First-principles data

Calculations on Sb$_4$STe$_5$ (#6) (-1.5% uniaxial strain along [001]) with PBE+D3(BJ) yield a mean atomic volume of 30.1 Å3/atom. With TPSS, we obtain for SnNbZrBa$_3$O$_9$ (#38) (remark: doubtful) an average DOS within approximately ±0.4 eV of the Fermi level of 0.208 states/eV per atom. Calculations on orthorhombic Rb2TaNbO6 (Pmm2) (at p = 10 GPa) with r²SCAN yield a longest Nb bond length in the first coordination shell of 2.062 angstrom and a volume change of -6.685 %. Calculations on PbCdP$_2$ (#115) (at 2 GPa) with GGA-PBE yield a unit-cell edge length a of 4.244 angstrom, a c lattice constant of 5.963 angstrom, a mass density of 5.900 g/cc, an average nearest-neighbor distance ⟨d$_{NN}$⟩ of 2.571 angstrom and a P-site bond length averaged over the 4 nearest neighbours of 2.594 angstrom.